First-principles data

formula, case, theory, remark, Bader charge of the kicked Si (before the kick) [e], mean Bader charge of the Si bonded to it (before the kick) [e]
H-passivated Si(100)-2×1 (one H on every dimer atom) after an uptake of 2.5 HCl/nm², "recoil ejection of SiHCl from the surface, kick along the outward normal to the group SiHCl as a whole, which has 2 Si-Si bonds to the surface and whose Si lies 3.12 Å below the highest atom, 1.18 nm² cell at 0 K", DFT-r2SCAN, Bader's method divides the host's own bonds unreliably, 1.19, 0.01